With r2SCAN, we obtain for substitutional N on the O site near the a-SiO2/a-InGaZnO4 interface, model 2 (6.4 Å into the amorphous InGaZnO4 from interface 1) (remark: one site in one model; the glass itself may hold the carrier; includes a wider rearrangement of the stack; an unsure charge correction; the same calculation in HSE06 missed its lab check) a (+5/+4) charge transition level above the VBM of amorphous InGaZnO4 of 0.06 eV.